Computed values

At the r2SCAN+rVV10 level, WMoTe4 (space group Cm, #8) shows a formation energy of -0.19 eV per atom.

According to r²SCAN, Cd4SO3 (space group P-43m) (remark: doubtful: it includes the strain energy of another functional's geometry) has a formation energy of -1.03 eV per atom.

According to GGA-PBE, a free-standing 2D crystal of SnGeSSe (space group Pmc21, #26) (1 ML) (remark: doubtful: it includes the strain energy of another functional's geometry) has a formation energy of -0.28 eV per atom.

At the GGA-PBE level, Sn4S6TeSe (space group R3m, #160) shows a formation energy of -0.28 eV per atom.

According to WC, PtNiGeSi (space group Pmm2, #25) (remark: doubtful: it includes the strain energy of another functional's geometry) has a formation energy of -0.38 eV per atom.

At the GGA-PBEsol level, In3Al2P4Sb (space group Cm, #8) shows a formation energy of -0.26 eV per atom.

According to DFT-LDA, La2Zn6SnGe2 (space group Amm2, #38) (remark: doubtful: it includes the strain energy of another functional's geometry) has a formation energy of -0.42 eV per atom.

At the GGA-PBE level, cadmium carbonate (CdCO3) (space group Pnma, #62) shows a formation energy of -1.35 eV per atom. Measurements on CdCO3 (R-3c) find a formation enthalpy of -750.6 kJ/mol.

According to PET-MAD-S 1.6 (machine-learned potential), SnPbSi6C4Ge4 (space group Pm, #6) has a formation energy of 0.39 eV per atom.

At the SCAN level, antifluorite lithium telluride (remark: doubtful: it includes the strain energy of another functional's geometry) shows a formation energy of -1.15 eV per atom. Measurements on Li2Te (Fm-3m) find a formation enthalpy of -355.64 kJ/mol (298.15 K).

According to SevenNet-0 (machine-learned potential), NiAgIn4 (space group I422, #97) has a formation energy of -0.05 eV per atom.

At the PBE+D3(BJ) level, Bi4O4Br3Cl (space group I4mm, #107) shows a formation energy of -1.33 eV per atom.

At the GGA-PBEsol level, rock-salt tin telluride shows a formation energy of -0.28 eV per atom. As measured, SnTe (Fm-3m) has a formation enthalpy of -61.2 kJ/mol, or -0.317 eV/atom (NaCl structure (B1), 298 K).

According to PBE+D3(BJ), LiCuAl10O16 (space group P2/m, #10) (remark: doubtful: it includes the strain energy of another functional's geometry) has a formation energy of -2.79 eV per atom.

At the GGA-PBEsol level, Mn2ZnAl (space group P4/mmm, #123) (remark: doubtful: it includes the strain energy of another functional's geometry) shows a formation energy of -0.06 eV per atom.

At the PW91 level, MgAg2 (space group Cmcm, #63) (remark: doubtful: it includes the strain energy of another functional's geometry) shows a formation energy of -0.19 eV per atom.

According to DFT-LDA, B20 CoSi (space group P213) (remark: doubtful: it includes the strain energy of another functional's geometry) has a formation energy of -0.62 eV per atom. As measured, CoSi (P213) has a formation enthalpy of -100 kJ/mol, or -0.52 eV/atom (298 K).

At the DFT-LDA level, zinc-blende ZnSe shows a formation energy of -0.67 eV per atom. In experiments on it, the formation enthalpy is -163 kJ/mol, or -0.845 eV/atom (stilleite).

According to GGA-PBE, Ca2TiRuO6 (space group P4/mmm, #123) has a formation energy of -2.43 eV per atom.

According to PET-OMat-S (machine-learned potential), Hf7ZrC8 (space group C2/m, #12) has a formation energy of -0.99 eV per atom.

According to GGA-PBE, Ge7Si5 (space group C2, #5) (remark: doubtful: it includes the strain energy of another functional's geometry) has a formation energy of 0.03 eV per atom.

At the GGA-PBEsol level, FeB-type hafnium monosilicide (space group Pnma, #62) shows a formation energy of -0.90 eV per atom. Experiment gives it a formation enthalpy of -34 kcal/mol (298 K, listed as formation energy).

At the PBE+D3(BJ) level, AgAlCl4 (space group C2/m) shows a formation energy of -1.22 eV per atom.

According to GGA-PBEsol, Pt9GaSn2 (space group P-3m1, #164) has a formation energy of -0.42 eV per atom.

At the GGA-PBEsol level, LaIn2Ga4 (space group Cmm2, #35) shows a formation energy of -0.32 eV per atom.

According to DFT-LDA, NiZnSn2 (space group P-3m1, #164) (remark: doubtful: it includes the strain energy of another functional's geometry) has a formation energy of -0.10 eV per atom.

According to revPBE, Hf6Al2CN (space group C2/m, #12) (remark: doubtful: it includes the strain energy of another functional's geometry) has a formation energy of -0.79 eV per atom.

According to SevenNet-0 (machine-learned potential), Ca3Ag3As2P (space group P-62m, #189) has a formation energy of -0.76 eV per atom.

According to PET-OMat-S (machine-learned potential), Co2NiSi6 (space group P-3m1, #164) has a formation energy of -0.44 eV per atom.

According to GGA-PBEsol, CuAu2 (space group C2/c, #15) has a formation energy of -0.01 eV per atom.

According to GGA-PBE, Ga4AlIn3Sb8 (space group R3m, #160) (remark: doubtful: it includes the strain energy of another functional's geometry) has a formation energy of -0.10 eV per atom.

At the GGA-PBEsol level, copper selenate (CuSeO4) (space group Cmcm, #63) shows a formation energy of -0.61 eV per atom. As measured, CuSeO4 (phase not stated) has a formation enthalpy of -114.36 kcal/mol (298 K).